WMoO4 (Cmmm), at 8 GPa; PBEsol; average volume per atom 11 Å³/atom
O5TiW (Pmn21, no. 31), -0.5% (010) biaxial strain; PET-OMat-S (machine-learned potential); average volume per atom 13 Å³/atom
MoN6W5 (P-6m2, no. 187), +0.5% (0001) biaxial strain; PBE; average volume per atom 10 Å³/atom
ordered Ta0.2Nb0.8N (R-3m, no. 166), P = 8 GPa; SevenNet-0 (machine-learned potential); average volume per atom 11 Å³/atom